Calculated properties

According to optB88-vdW//rev-vdW-DF2, the reaction Rh(Cp)* + H* → Rh* + CpH* on Rh(211) (remark: this method puts whole depositions too far uphill) has a reaction energy (each species adsorbed separately) of 0.34 eV.

At the detailed balance with unit sticking on RPBE//rev-vdW-DF2 level, CH3CH(CH3)NCCH2 on Si-terminated CoSi2(111) (remark: the same calculation in rev-vdW-DF2 missed its lab check on binding energies) shows a log10 of the desorption rate constant in s⁻¹ (200 °C) of 7.6, a log10 of the desorption rate constant in s⁻¹ (300 °C) of 9.6 and a log10 of the desorption rate constant in s⁻¹ (400 °C) of 11.0.

According to ωB97M-V//ωB97X-D3(BJ), the gas-phase dissociation PtCp(OH)⁻ (rearranged) → Pt(OH) + Cp⁻ (remark: not checked against measurements) has a dissociation energy at 0 K of 3.10 eV.

According to RPBE, a regular Al-O bond near the interface of Al2O3 on GaN(0001) (1.6 Å into the amorphous Al2O3 from interface 1, the Ga face, (0001), of GaN against Al2O3, total charge 0, reaction: among the atoms of Al-O + HF, a step that breaks O-Al, Al-O and O-Al and forms Ga-O, O-Al, O-Al, O-Al, Al-O and Al-F) (remark: one path at one site in one model; not checked against measurements) has an energy of the initial state relative to the neutral site alone and HF in the gas of 1.30 eV and an energy of the final state relative to the neutral site alone and HF in the gas of 1.15 eV.

At the PBEsol on HSE06 geometries level, a Fe-for-Hf substitution in HfZrO4 in #7 (polar o-phase, (001) planes stacked Hf/Zr/Hf/Zr, q = -1, spin state S = 5/2, local symmetry ~C1) shows a net spin on all the Fe atoms of 4.05 electrons, a net spin on all the Hf atoms of 0.03 electrons, a net spin on all the O atoms of 0.88 electrons and a net spin on all the Zr atoms of 0.05 electrons.

At the HSE06 on r2SCAN+rVV10 geometries level, monolayer SnSe2 on a polar monolayer of α-In2Se3-type Ga2Se3 (1×1 on 1×1 cells, the polar layer strained to fit, the polar layer's dipole towards SnSe2, which lies on its fourfold side) (remark: not checked against measurements) shows a valence band maximum relative to the vacuum above (at 0.33 of the way from Γ to M) of -5.460 eV, a share of the valence band maximum on layer 1 from the bottom of 100 %, a share of the valence band maximum on layer 2 from the bottom of 0.00 %, a conduction band minimum relative to the vacuum above (at M) of -5.056 eV, a share of the conduction band minimum on layer 1 from the bottom of 3 % and a share of the conduction band minimum on layer 2 from the bottom of 97 %.

According to PBEsol ΔSCF on r2SCAN+rVV10 geometries, a surface Ni atom (bonded to 6 Al and 4 Ni, and to Cl of the adsorbate; 0.2 Å below the adsorbate-free surface's top heavy atom; one of 2 alike) beside reacted Cl2 (split into 2 × Cl (on Al and Ni)) on bare NiAl(110) surface (1.08 nm⁻² coverage) (remark: its lab check passed, but had no case like this; other products may be lower) has a core-level Ni 2p3/2 binding energy (from the Fermi level, calibrated to one measured line) of 852.48 eV and a core-level Ni 2p3/2 binding-energy shift (relative to the substrate's own line) of -0.39 eV.

At the HSE06 ΔSCF on r2SCAN+rVV10 geometries level, a C atom (in C2H2; bonded to H and C, and to O of the surface) of reacted C2H2 (inserted into a surface Si-O bond) on amorphous SiO2 surface at a coverage of 4.1 OH per nm² (0.69 nm⁻² coverage) (remark: not checked against measurements; one small patch, and a learned potential made the glass; the surface is metastable, as it has a lower form; other products may be lower) shows a core-level C 1s binding-energy shift (relative to C bonded to H and C in gaseous C2H2) of 1.25 eV.